r2SCAN+rVV10 run on Ba3PbO4 (space group R3m) finished: magnetic moment = 0.00 Bohr magnetons per atom
r2SCAN+rVV10 run on ScTc3C (space group Pm-3m) finished: magnetic moment = 0.46 Bohr magnetons per atom
HSE06+D3 run on TlInI2 (space group R-3m) finished: magnetic moment = 0.00 Bohr magnetons per atom
r2SCAN meta-GGA run on LiAl2 (space group Fd-3m) finished: magnetic moment = 0.00 Bohr magnetons per atom
r2SCAN+rVV10 run on potassium hexabromoplatinate (space group I4/m) finished: magnetic moment = 0.00 Bohr magnetons per atom
r2SCAN meta-GGA run on SrMoO2N (space group Pmma) finished: magnetic moment = 0.00 Bohr magnetons per atom
r2SCAN meta-GGA run on Mg2Cu2GeSi (space group P4/nmm) finished: magnetic moment = 0.00 Bohr magnetons per atom
DFT (PBEsol) run on ordered NbAs0.5P0.5 (space group P-6m2) finished: magnetic moment = 0.00 Bohr magnetons per atom
r2SCAN+rVV10 run on Cu5AuTa2Se8 (space group P-42m) finished: magnetic moment = 0.00 Bohr magnetons per atom
r2SCAN meta-GGA run on SbAsO4 (space group I41/amd) finished: magnetic moment = 0.00 Bohr magnetons per atom
r2SCAN meta-GGA run on Na2Hf2Sb2O (space group I4/mmm) finished: magnetic moment = 0.00 Bohr magnetons per atom
r2SCAN meta-GGA run on YRhSe3 (space group Cmcm) finished: magnetic moment = 0.00 Bohr magnetons per atom
r2SCAN meta-GGA run on bismuth(III) arsenate (space group I4_1/amd) finished: magnetic moment = 0.00 Bohr magnetons per atom
r2SCAN+rVV10 run on CuAlI4 (space group I-4) finished: magnetic moment = 0.00 Bohr magnetons per atom
r2SCAN+D4 run on TiMoS (space group P4/nmm) finished: magnetic moment = 0.00 Bohr magnetons per atom
r2SCAN meta-GGA run on CsPb2S2F (space group Cm) finished: magnetic moment = 0.00 Bohr magnetons per atom